C2H6CoO6 in No. 14 was studied in r²SCAN+U+rVV10, where its m*_DOS (electrons) equals 22 m0, its conduction-band effective DOS at 300 K equals 2.6e+21 cm⁻³, its energy separation to the next conduction band of the same spin equals 0.28 eV, its hole effective mass equals 36 m0, its effective hole mass for density of states calculations equals 14 m0 and its effective DOS Nv (T = 300 K) equals 1.4e+21 cm⁻³.
Within r2SCAN, Sr2Cu3AgSb4 in No. 115 is found to have a V/N of 23.3 Å³/atom.
PdPt3Cu2 in No. 70 was studied in r2SCAN, where its bulk resistivity times mean free path along the axis where the product is largest equals 18.8 ×10⁻¹⁶ Ω m².
Within r2SCAN, Ni4Pt in No. 87 is found to have a magnetization M of 0.70 μ_B/atom.
LaYbOs2Si2 in P4mm was studied in r2SCAN, where its average QTAIM atomic volume of La equals 24.7 Å³, its average QTAIM atomic volume of Yb equals 18.6 Å³, its average QTAIM atomic volume of Os equals 21.3 Å³ and its average QTAIM atomic volume of Si equals 18.5 Å³.
YMg2Ga2 in No. 139 was studied in r2SCAN, where its reflectivity at 450 nm equals 48 %, its reflectivity at 550 nm equals 57 %, its reflectivity at 633 nm equals 63 % and its reflectivity at 650 nm equals 64 %.
Sc2PtGe2 in No. 12 was studied in r2SCAN, where its ωp equals 2.87 eV, its root-mean-square Fermi velocity equals 2.96 ×10⁵ m/s, its ρ0λ product equals 20.4 ×10⁻¹⁶ Ω m², its minimum plasma frequency equals 2.47 eV, its ħω_p (max) equals 3.26 eV and its resistivity scaling figure of merit ρλ for the best axis equals 15.3 ×10⁻¹⁶ Ω m².
Within r²SCAN+rVV10, C4H6N2O7SSr in No. 2 is found to have a CBM effective mass of 37.00 m0.